Simulation summary

BP (110)–Re interface; r2SCAN with HSE06 band edges (remark: this method failed a lab check: a barrier's change between two contacts on one III–V crystal; this method failed a lab check: a barrier's change between two nitrides or other such compounds on Si or Ge); electron barrier 1.17 eV; hole barrier 0.772 eV
tetragonal Sn (100) on orthorhombic Ba₂ZnAs₂ (010); r2SCAN+rVV10 with HSE06 band edges (remark: this method failed a lab check: a barrier's change between two metals on one substrate); electron barrier 0.0751 eV; hole barrier 1.04 eV